Simulation summary

added silver atom in amorphous SiO2 of normal density made by bond switching, charge 0, mean over cells | HSE06 on r²SCAN geometries (remark: not checked against measurements; the glass is a bond-switching model; a lower path may be missing) | barrier to migrate 10 Å from its lowest site 0.97 eV
an extra Ge atom in phosphosilicate glass with one P to eight Si, charge 0, mean over cells | DFT-r2SCAN (remark: not checked against measurements; the glass is a bond-switching model; a lower path may be missing) | barrier to migrate 10 Å from its lowest site 2.46 eV
interstitial Ti in amorphous Si3N4, charge 0, mean over cells | DFT-r2SCAN (remark: not checked against measurements; a learned potential made the glass; the guest binds to a flaw of the glass in some cells; a lower path may be missing; charge or spin leaves the guest in some cells) | barrier to migrate 10 Å from its lowest site 3.92 eV
interstitial Rh in amorphous Ta2O5, charge 0, mean over cells | DFT-r2SCAN (remark: not checked against measurements; a learned potential made the glass) | barrier to migrate 10 Å from its lowest site 1.25 eV
interstitial Mg in amorphous Zn2SiO4, charge +2, mean over cells | PBEsol on r²SCAN geometries (remark: not checked against measurements; a learned potential made the glass) | barrier to migrate 10 Å from its lowest site 1.88 eV
an extra Mo atom in amorphous Ge2As3Se5, charge 0, mean over cells | r²SCAN+rVV10 on r²SCAN geometries (remark: not checked against measurements; a learned potential made the glass; charge or spin leaves the guest in some cells; the guest binds to a flaw of the glass in some cells; a lower path may be missing; a saddle is unconfirmed) | barrier to migrate 10 Å from its lowest site 2.39 eV
interstitial Ir in amorphous MgSiO3, charge 0, mean over cells | HSE06 on r²SCAN geometries (remark: not checked against measurements; a learned potential made the glass) | barrier to migrate 10 Å from its lowest site 2.39 eV
extra Ni atom in low-density amorphous SiO2, charge 0, mean over cells | PBEsol on r²SCAN geometries (remark: not checked against measurements; the glass is a bond-switching model) | barrier to migrate 10 Å from its lowest site 1.24 eV
interstitial Ti in amorphous Ga2O3, charge +4, mean over cells | DD-PBE0 on r²SCAN geometries (remark: not checked against measurements; a learned potential made the glass; a lower path may be missing) | barrier to migrate 10 Å from its lowest site 5.25 eV
interstitial Bi in amorphous La2O3, charge +1, mean over cells | DFT-r2SCAN (remark: not checked against measurements; a learned potential made the glass; a lower path may be missing; a saddle is unconfirmed; the glass settles at the lowest site, which raises the barrier) | barrier to migrate 10 Å from its lowest site 6.67 eV
isolated Ge atom dissolved in a-SiO2 (OH:Si = 1:6), charge 0, mean over cells | HSE06 on r²SCAN geometries (remark: not checked against measurements; the glass is a bond-switching model) | barrier to migrate 10 Å from its lowest site 3.08 eV
interstitial Co atom in densified a-SiO2, charge 0, mean over cells | r²SCAN+rVV10 on r²SCAN geometries (remark: not checked against measurements; the glass is a bond-switching model; an electronic state is unsure) | barrier to migrate 10 Å from its lowest site 1.74 eV
interstitial Al in amorphous La2O3, charge +3, mean over cells | DFT-r2SCAN (remark: not checked against measurements; a learned potential made the glass; may be too low, as a lower state was found; the glass settles at the lowest site, which raises the barrier; a lower path may be missing; a saddle is unconfirmed) | barrier to migrate 10 Å from its lowest site 4.46 eV
interstitial Sn in amorphous Si4O5N2, charge 0, mean over cells | DFT-r2SCAN (remark: not checked against measurements; a learned potential made the glass; a lower path may be missing) | barrier to migrate 10 Å from its lowest site 3.53 eV